Computed values

MACE-MPA-0 (machine-learned potential) predicts that the (100) surface of MgNi2P (space group Pnma) (9.6 Å film) has a specific surface energy of 1.51 J/m^2.
r2SCAN meta-GGA gives a (010)-oriented PtNiGe₂ surface (space group Pmn2₁, No. 31) (5.6 Å film) a specific surface energy of 1.42 J/m^2.
GGA-PBEsol predicts that a (112̄0)-oriented GaAl₃O₆ surface (space group R3̄, No. 148) (9.8 Å film) has a specific surface energy of 1.62 J/m^2.
r2SCAN meta-GGA predicts that a (100)-oriented Ga₂AlAs₂Sb surface (space group I4̄m2, No. 119) (8.4 Å film) (remark: doubtful: it includes the strain energy of another functional's geometry) has a specific surface energy of 0.67 J/m^2.
GGA-PBEsol gives a (112̄0)-oriented WC-type MoP surface (4.8 Å film) a specific surface energy of 2.57 J/m^2.
GGA-PBE gives a (110)-oriented LaPtGe surface (space group I4₁md, No. 109) (6.1 Å film) a specific surface energy of 0.97 J/m^2.
r2SCAN meta-GGA gives a (100)-oriented ZrPtGe₂ surface (space group Pmn2₁, No. 31) (8.2 Å film) (remark: doubtful: it includes the strain energy of another functional's geometry) a specific surface energy of 1.28 J/m^2.
EAM (force field) predicts that a (001)-oriented W₂Mo₅ surface (space group C2/m, No. 12) (10.3 Å film) has a specific surface energy of 2.83 J/m^2.
MACE-MPA-0+D3(BJ) (machine-learned potential) gives the (001) surface of K2Au2GeSe4 (space group Fddd) (11.8 Å film) a specific surface energy of 0.33 J/m^2.
rev-vdW-DF2 predicts that a (100)-oriented HfZrO₄ surface (space group Pmmn, No. 59) (7.1 Å film) (remark: doubtful: it includes the strain energy of another functional's geometry) has a specific surface energy of 1.44 J/m^2.
SCAN gives a (100)-oriented Co₂GeSi surface (space group P2₁, No. 4) (18.1 Å film) (remark: doubtful: it includes the strain energy of another functional's geometry) a specific surface energy of 1.75 J/m^2.
PET-MAD-S 1.6 (machine-learned potential) gives a (010)-oriented BiSbSeTe₂ surface (space group Cm, No. 8) (4.3 Å film) a specific surface energy of 0.19 J/m^2.